With optPBE-vdW, we obtain for the (001) surface of AuInTe2 (I-42m) (6.9 Å film) a computed bandgap of 1.48 eV. Calculations on the (001) facet of Ge1 Hf1 Ta1 (I4/mmm) (14.6-Å-thick slab) with HISS yield a computed bandgap of 0.00 eV.